Computed values

crystal & system & method & QB(Cs) [e] & Hirshfeld moment on Cs [Bohr magnetons] & spin moment of the whole cell (N↑ − N↓) [Bohr magnetons] & shortest Cs–S distance d_min [angstrom] \\
\hline
one Cs atom on a free-standing octahedral (1T) TiS₂ monolayer missing one S atom from its upper face & where it lands from below & r2SCAN+rVV10 & 0.90 & 0.00 & 3 & 3.37 \\